Within optB88-vdW//r²SCAN+rVV10, the reaction N-H* + Ru(acac)3 → N-Ru(acac)2* + Hacac (Ru(acac)3 = tris(acetylacetonato)ruthenium) on AlN(0001) with 75% of the surface Al atoms bearing NH₂ and 25% bearing NH₃ (slab cell with a surface area of 1.00 nm²) (remark: not checked against measurements; the polar slab has an unscreened field) is found to have a reaction energy to the adsorbed products, relative to the separated reactants of -0.28 eV, a net reaction energy with reactants and products at infinite separation of 0.43 eV and a reaction energy for desorption of the gaseous product of 0.70 eV.

Within optB88-vdW//rev-vdW-DF2, H abstraction from adsorbed SiH₃OC(CH₃)(CHC(CH₃)(O)), giving SiH₂OC(CH₃)(CHC(CH₃)(O))* + H*, on Ir(211) (remark: not checked against measurements; a lower, chelated state may have been missed; a pose with a barely broken bond is lower) is found to have a reaction energy at infinite separation of the adsorbed species of -1.59 eV.

Within RPBE//rev-vdW-DF2, the formation of SiH* and hfac* from SiHOC(CF₃)(CHC(CF₃)(O))* on the (0001) facet of Ru (hfac: hexafluoroacetylacetonate) (remark: not checked against measurements) is found to have a reaction energy at infinite separation of the adsorbed species of -0.14 eV.

the decomposition of MoOCl₂* into MoCl₂* and O* over the Mo/Si-terminated (110) facet of MoSi₂ in its tetragonal phase was studied in r²SCAN+rVV10//rev-vdW-DF2 (remark: this method puts whole depositions too far uphill), where its reaction energy at infinite separation of the adsorbed species equals -0.02 eV.

The reaction SiH2CH3* → SiH* + CH4(g) (elimination from an adsorbed fragment; the group's CH3 leaves with one of its own H atoms) at two bonded surface atoms (Ge-SiH2CH3 and Ge-H) on H-covered Si(110) surface, apart from the reacting sites (lateral cell area of 1.25 nm²) was studied in HSE06-D3(BJ)//r²SCAN+rVV10 (remark: not checked against measurements), where its E_rxn to fully separated products equals 1.86 eV, its energy of reaction to the adsorbed products (desorption not included) equals 1.69 eV and its energy cost of desorbing the gaseous product from the surface equals 0.17 eV.

dissociation of adsorbed B2 into 2 adsorbed B atoms on Ni/Si-terminated NiSi(111) was studied in RPBE//rev-vdW-DF2 (remark: not checked against measurements), where its reaction energy at infinite separation of the adsorbed species equals -0.70 eV.

The reaction [C4H9S]* + HfCl4 → Cl* + [C4H9S]HfCl3* at a full inhibitor layer of butanethiol (bound by BuSH → C4H9S* + ½ H2; 5.9 per nm²), less one molecule per cell, on bare molybdenum(110) (slab cell with a surface area of 1.54 nm²) was studied in r²SCAN+rVV10 (remark: not checked against measurements), where its reaction energy to the adsorbed products, relative to the separated reactants equals -1.22 eV.

Within rev-vdW-DF2//r²SCAN+rVV10, the reaction Si-H* + B2H6 → Si-B2H5* + H2 on dimerized Si(100)-(2×1) surface saturated with one H atom per dimer atom (slab cell with a surface area of 1.18 nm²) (remark: not checked against measurements; other bonds change too) is found to have a net reaction energy with reactants and products at infinite separation of -0.11 eV.

CH₃NH(ads) → CH₃N(ads) + H(ads) on Si-terminated C54-phase TiSi₂(111) was studied in r²SCAN+rVV10//rev-vdW-DF2 (remark: not checked against measurements), where its reaction energy at infinite separation of the adsorbed species equals 0.01 eV.

The reaction Cl* + H* → HCl(g) (recombinative desorption) at the two atoms of one dimer (Si-Cl and Si-H) on Si(001) 2×1 surface, H-terminated away from the reaction site, with one As atom immediately beneath the site (lateral cell area of 2.36 nm²) was studied in HSE06-D3(BJ)//r²SCAN+rVV10 (remark: not checked against measurements; its electronic state is in doubt), where its E_rxn to fully separated products equals 2.06 eV, its energy of reaction to the adsorbed products (desorption not included) equals 1.86 eV and its energy cost of desorbing the gaseous product from the surface equals 0.20 eV.

Within optB88-vdW//r²SCAN+rVV10, the reaction O-H* + MoCl5 → O-MoCl4* + HCl at a full inhibitor layer of butylphosphonic acid (bound by BuPO3H2 + OH* → PC4H10O3* + H2O; 3.4 per nm²) on amorphous SiO₂ with 4.1 OH/nm² (slab cell with a surface area of 1.45 nm²) (remark: not checked against measurements; one patch of a glass that a learned potential made; the slab has a lower form) is found to have a net reaction energy with reactants and products at infinite separation of 0.51 eV.

Within optB88-vdW//rev-vdW-DF2, CCHCH₂CCCHCHC* → CCH₂CHC* + CCHCHC* on Rh(211) (remark: not checked against measurements) is found to have a reaction energy at infinite separation of the adsorbed species of 0.00 eV.

The reaction [C2H3O2]* + MoF6 → F* + [C2H3O2]MoF5* at a full inhibitor layer of acetic acid (bound by AcOH → C2H3O2* + ½ H2; 5.6 per nm²), less one molecule per cell, on clean (100)-oriented TiN surface (slab cell with a surface area of 1.78 nm²) was studied in r²SCAN+rVV10 (remark: not checked against measurements; other bonds change too), where its reaction energy to the adsorbed products, relative to the separated reactants equals -1.98 eV.

Within rev-vdW-DF2, *C₂H₂ → *CHC + *H on NiSi₂(111) (Si-terminated) (remark: not checked against measurements) is found to have a reaction energy at infinite separation of the adsorbed species of 0.86 eV.

the dissociation of Ta(NH)I₂* into Ta(NH)I* and I* on N-terminated ε-TaN(101̄1) was studied in optB88-vdW//rev-vdW-DF2 (remark: this method puts whole depositions too far uphill), where its reaction energy at infinite separation of the adsorbed species equals -0.10 eV.

Within rev-vdW-DF2 on r²SCAN+rVV10 geometries, the reaction Si-CH3 + CH3OH → Si-OCH3 + CH4 of one molecule with one Si-CH3 bond in hydrogenated amorphous silicon carbonitride (SiCN:H) with 39% H (modelled as Si36N22C28H54) (at one 1.87 Å bond picked as typical, with the attacked Si bonded to 1 N and 3 C, and the leaving C to 3 H and 1 Si at angles of 111°, 111° and 112° to the bond) (remark: the same calculation in r2SCAN+rVV10 missed its lab check on reaction energies; the glass is a bond-switching model) is found to have a ΔE_rxn (vs. free molecule + empty glass, by-product removed to the gas phase, negative = favourable) of -1.28 eV.

Within r²SCAN+rVV10//rev-vdW-DF2, the elementary step BHN(C(CH₃)(NCH₃))(CH₃)* → BN(C(CH₃)(NCH₃))(CH₃)* + H* on the (0001) surface of cobalt (remark: not checked against measurements) is found to have a reaction energy at infinite separation of the adsorbed species of -0.55 eV.

the splitting of adsorbed SiClI₃ into adsorbed SiI₃ and one chlorine adatom on the silicon-terminated (210) face of TiSi (axis lengths b < c < a) was studied in RPBE//rev-vdW-DF2 (remark: not checked against measurements; an adsorbate has partly split), where its reaction energy at infinite separation of the adsorbed species equals -0.50 eV.

Within RPBE//rev-vdW-DF2, the elementary step CHCC* → CH* + C2* on Ni-terminated δ-phase Ni₂Si(100) (b < a < c setting) (remark: not checked against measurements) is found to have a reaction energy at infinite separation of the adsorbed species of 0.47 eV.

The reaction MoOF3* + H2 → MoHOF2* + HF on amorphous Si₃N₄ (4.3 NH₂ and 4.3 NH per nm²) with MoOF₄ chemisorbed at a surface N-H site as N-MoOF₃* after loss of HF (slab cell with a surface area of 1.16 nm²) was studied in rev-vdW-DF2//r²SCAN+rVV10 (remark: not checked against measurements; its edge-sharing tetrahedra may be unusually reactive; one patch of a glass that a learned potential made; the slab has a lower form), where its reaction energy to the adsorbed products, relative to the separated reactants equals 0.70 eV, its net reaction energy with reactants and products at infinite separation equals 1.18 eV and its reaction energy for desorption of the gaseous product equals 0.48 eV.

the O-transfer step from adsorbed CF₂O to the Cu(111) surface, CF₂O* → CF₂* + O* was studied in optB88-vdW//rev-vdW-DF2 (remark: not checked against measurements), where its reaction energy at infinite separation of the adsorbed species equals 1.27 eV.

the decomposition of surface-bound CH₂NH to surface-bound CH₂ and NH on silicon-terminated Mo₃Si(110) was studied in RPBE//rev-vdW-DF2 (remark: not checked against measurements), where its reaction energy at infinite separation of the adsorbed species equals -0.12 eV.

Within rev-vdW-DF2//r²SCAN+rVV10, the reaction PH3 → PH2* + H* (with the H going to the surface's N or O, opening one of the surface's Si-N bonds) on amorphous Si2N2O with 1.7 NH2, 3.4 OH and 3.4 NH per nm² (1.18 nm² cell) (remark: not checked against measurements; its edge-sharing tetrahedra may be unusually reactive; one patch of a glass that a learned potential made; the slab has a lower form) is found to have a reaction energy to the adsorbed products, relative to the separated reactants of 0.17 eV.

MoNBr₃* + H* → MoNBr₂* + HBr* on the Mo/N-terminated β-Mo₂N(001) surface was studied in rev-vdW-DF2 (remark: this method puts whole depositions too far uphill), where its reaction energy at infinite separation of the adsorbed species equals 2.15 eV.

Within optB88-vdW//rev-vdW-DF2, the reaction Hf(HN(CH3)2)(N(CH3)2)(NH)* → Hf(N(CH3)2)(NH)* + HN(CH3)2* on Hf/N-terminated HfN(100) (remark: this method puts whole depositions too far uphill; the program warned about an electronic state) is found to have a reaction energy at infinite separation of the adsorbed species of -0.10 eV.

NH₂CH₂CH₂N* → NHCH₂CH₂N* + H* on Al/Ni-terminated NiAl(110) was studied in RPBE//rev-vdW-DF2 (remark: not checked against measurements), where its reaction energy at infinite separation of the adsorbed species equals 0.24 eV.

The reaction Si-O + HF → Si-F + H-O of one molecule with one Si-O bond in porous carbon-doped oxide (SiCOH) with a methyl-to-silicon ratio of 2:3 (Si₂₇C₁₈O₄₅H₅₄ supercell) (site selected as typical, Si–O distance 1.62 Å, first shell of 3 O and 1 C for the attacked Si and 2 Si for the leaving O, Si–O–Si = 139°) was studied in r²SCAN on r²SCAN+rVV10 geometries (remark: the same calculation in r2SCAN+rVV10 missed its lab check on reaction energies; the glass is a bond-switching model), where its product-state energy with the free molecule plus empty glass as the zero of energy (negative = more stable) equals -0.26 eV.

Within r²SCAN+rVV10, the reaction Ta-O + HF → Ta-F + H-O of one molecule with one Ta-O bond in amorphous Ta2O5 (at one 2.07 Å bond picked as typical, with the attacked Ta bonded to 6 O, and the leaving O to 3 Ta at angles of 106° and 106° to the bond) (remark: this method missed its lab check on reaction energies; a learned potential made the glass; other bonds change too; the search is unsure in glasses with a metal; the attacked bond doesn't fully break) is found to have a product-state energy with the free molecule plus empty glass as the zero of energy (negative = more stable) of 0.37 eV.

Within optB88-vdW//rev-vdW-DF2, the reaction Pt(MeCp)(CH3)3* + O* → Pt(MeCp)(CH2)(CH3)2* + OH* on Pt(111) (remark: this method puts whole depositions too far uphill) is found to have a reaction energy at infinite separation of the adsorbed species of -1.41 eV.

the reaction Al(N(CH3)2)F2* → Al(N(CH3)2)F* + F* on Al/Ir-terminated IrAl(110) was studied in r²SCAN+rVV10//rev-vdW-DF2 (remark: this method puts whole depositions too far uphill), where its reaction energy at infinite separation of the adsorbed species equals 0.87 eV.

Within optB88-vdW//r²SCAN+rVV10, the reaction HfCp(NMe2)3 → C11H22HfN3* + H* (by C-H scission; HfCp(NMe2)3 = (cyclopentadienyl)tris(dimethylamido)hafnium) at a full inhibitor layer of butanal (bound by butanal → C4H7O* + ½ H2; 4.0 per nm²), less one molecule per cell, on bare tungsten(110) (slab cell with a surface area of 1.48 nm²) (remark: not checked against measurements; other bonds change too) is found to have a reaction energy to the adsorbed products, relative to the separated reactants of -1.85 eV.

the reaction Rh(Cp)* + H* → Rh* + CpH* on Si-terminated MnP-type RhSi(011) (axes b < a < c) was studied in rev-vdW-DF2 (remark: this method puts whole depositions too far uphill), where its reaction energy at infinite separation of the adsorbed species equals 0.77 eV.